First-principles data

[ωB97M-V/SMD//B3LYP-D4] the second intermediate in the aqueous cleavage of the Ta-O bond of TaO(OH)2-OTaO(OH)2 (a cluster model of Ta2O5) by HF, 6 further explicit waters, etchant at 1 mol/L, a path on which the metal first binds the new group; at this point: with the bond whole and a new group other than water on the metal: bond order (Wiberg) of the Ta–O linkage to the departing fragment = 0.44, partial charge on the central Ta from IAO population analysis = 1.96 e, partial charge on the leaving oxygen from intrinsic atomic orbital analysis = -0.82 e, WBI(Ta–F, new bond) = 0.55